Calculated properties

| compound | system | method | remark | Si 2p3/2 XPS peak position on a binding-energy scale zeroed at the adsorbate-free surface's vacuum level and calibrated with one measured line [eV] | Si 2p3/2 binding energy shift relative to the substrate peak [eV] | initial-state contribution to the Si 2p3/2 core-level shift relative to the substrate peak [eV] | final-state contribution to the Si 2p3/2 core-level shift relative to the substrate peak [eV] |
|---|---|---|---|---|---|---|---|
| dried a-SiO2 slab with a free OH coverage of 1.4 nm⁻² and strained Si exposed at the surface | surface Si atom (bonded to 3 O, and to N of the adsorbate; 1.4 Å below the adsorbate-free surface's top heavy atom) beside reacted ZrCp(NMe2)3 (split into C9H17N2Zr (on O) and C2H6N (on Si)), adsorption density 0.69 nm⁻² | r2SCAN ΔSCF on r2SCAN+rVV10 geometries | its lab check passed, but had no case like this; one small patch, and a learned potential made the glass; the surface is metastable, as it has a lower form; other products may be lower | 108.13 | -0.68 | -0.51 | -0.17 |